First-principles data

Within PBEsol, a neutral indium-site vacancy (V_In) in In2Y6CO (space group Fm-3m) (30-atom cell) is found to have a density of states within about 0.4 eV of the Fermi level of 0.641 states/eV per atom. Bromine at the sulfur position (Br_S) in YbCsS2 (space group P63/mmc) (1 in 16) was studied in AM05, where its density of states within about 0.4 eV of the Fermi level equals 0.182 states/eV per atom. Within LDA, TiAl2 (space group I41/amd) is found to have a density of states within about 0.4 eV of the Fermi level of 0.450 states/eV per atom. Within optB88-vdW, a neutral selenium antisite on the sulfur site (Se_S) (site 5 of 5) in ordered HfTaS2.5Se1.5 (space group P3m1) (36-atom cell) is found to have a density of states within about 0.4 eV of the Fermi level of 0.344 states/eV per atom. A neutral nitrogen-site vacancy (V_N) (site 1 of 5) in Ga5InN5Sb (space group P3m1) (36-atom cell) was studied in HSE06, where its density of states within about 0.4 eV of the Fermi level equals 0.076 states/eV per atom. Within PBEsol, silver at the zinc position (Ag_Zn) (next to 4 Mn and 8 Zn) in Zn6AuMn (space group P4/mmm) (16.7% Ag) is found to have a density of states within about 0.4 eV of the Fermi level of 0.367 states/eV per atom, a spin polarisation near the Fermi level of -26.88 %, a net spin moment of the cell of 3.259 μB and a largest spin moment on one atom of 3.340 μB. A neutral Mg-on-Au antisite in MgAu2Bi (space group P4/mmm) (32-atom cell) was studied in r²SCAN (remark: doubtful), where its density of states within about 0.4 eV of the Fermi level equals 0.319 states/eV per atom. Within PBEsol, aluminum at the tin position (Al_Sn) in Sn2MnSbO8 (space group Cmmm) (1 in 4) is found to have a density of states within about 0.4 eV of the Fermi level of 0.122 states/eV per atom, a spin polarisation near the Fermi level of -74.80 %, a net spin moment of the cell of 5.017 μB and a largest spin moment on one atom of 2.203 μB. Within AM05, Y8CN3 (space group R-3m) is found to have a density of states within about 0.4 eV of the Fermi level of 0.790 states/eV per atom. A neutral niobium-site vacancy (V_Nb) (4-fold site) in ordered NbWS3.5Te0.5 (space group P1) (24-atom cell) was studied in optB86b-vdW, where its density of states within about 0.4 eV of the Fermi level equals 0.393 states/eV per atom. Ag substituting for Pd (next to 4 Cu, 4 In and 3 Ni) in PdNiCuIn2 (space group P3m1) (16.7% Ag) was studied in HSE06, where its density of states within about 0.4 eV of the Fermi level equals 0.360 states/eV per atom. TaMnPt6 (space group P4/mmm) was studied in PBEsol, where its density of states within about 0.4 eV of the Fermi level equals 0.500 states/eV per atom, its spin polarisation near the Fermi level equals 22.79 % and its largest spin moment on one atom equals 3.921 μB. Within LDA, SnGe5 (space group P21/m) is found to have a density of states within about 0.4 eV of the Fermi level of 0.071 states/eV per atom. Within mTASK, a neutral H interstitial in MgAgF4 (space group P21/c) (24-atom cell) is found to have a density of states within about 0.4 eV of the Fermi level of 0.264 states/eV per atom. Indium at the aluminum position (In_Al) (next to 6 Al, 2 Cu, 4 Ni and 2 Pt) in Al6Cu3Ni2Pt (space group I4mm) (8.33% In) was studied in HSE06, where its density of states within about 0.4 eV of the Fermi level equals 0.186 states/eV per atom. Iodine at the sulfur position (I_S) in 2H-tantalum disulfide (1 in 16) was studied in r²SCAN (remark: doubtful: the cells may differ in a second way, such as a distortion that only some of them made, so their differences needn't come from the stated change), where its density of states within about 0.4 eV of the Fermi level equals 0.464 states/eV per atom. Within rMS-RPBEl, gold at the platinum position (Au_Pt) in L12 InPt3 (1 in 24) is found to have a density of states within about 0.4 eV of the Fermi level of 0.654 states/eV per atom. Y8PSe4S3 (space group R-3m) was studied in r²SCAN+SOC, where its density of states within about 0.4 eV of the Fermi level equals 0.370 states/eV per atom. FeSc4Te (space group C2/c) was studied in optPBE-vdW, where its density of states within about 0.4 eV of the Fermi level equals 0.935 states/eV per atom. Indium at the germanium position (In_Ge) (5-fold site) in PtPdCaGe2 (space group Cmme) (1 in 12) was studied in SOGGA11, where its density of states within about 0.4 eV of the Fermi level equals 0.461 states/eV per atom. Within r²SCAN, a neutral gold antisite on the lanthanum site (Au_La) (site 1 of 3) in AuRh2La5 (space group Fmmm) (32-atom cell) is found to have a density of states within about 0.4 eV of the Fermi level of 0.920 states/eV per atom. A neutral iridium antisite on the gallium site (Ir_Ga) in GaIrFe (space group P-62m) (27-atom cell) was studied in r²SCAN+rVV10, where its density of states within about 0.4 eV of the Fermi level equals 0.479 states/eV per atom, its spin polarisation near the Fermi level equals -22.10 %, its net spin moment of the cell equals 30.7 μB and its largest spin moment on one atom equals 3.295 μB. Within r²SCAN, tellurium at the sulfur position (Te_S) (next to 3 Co and 1 S) in CuCo3S8 (space group R-3) (1 in 16) is found to have a density of states within about 0.4 eV of the Fermi level of 0.547 states/eV per atom. Within PBEsol, magnesium at the silver position (Mg_Ag) in AgPd2Ca3 (space group P4/mmm) (1 in 4) is found to have a density of states within about 0.4 eV of the Fermi level of 0.415 states/eV per atom.